α-cristobalite SiO2(101) with single silanols (one OH per surface Si) at 4.9 per nm², reaction O-Fe(C5H5)* + O3 → O-Fe(C5H5O3)* (oxidant's insertion; following O-H* + FeCp2 → O-Fe(C5H5)* + CpH; the grafted Fe is bonded to one O and one OH of the surface), 1.63 nm² cell by r2SCAN+rVV10 -> distance between C and O at the transition state, the shorter of two bonds the reaction forms 1.46 Å, distance between C and O at the transition state, the longer of two bonds the reaction forms 2.12 Å, lower bound on the magnitude of the imaginary frequency at the transition state 332 cm⁻¹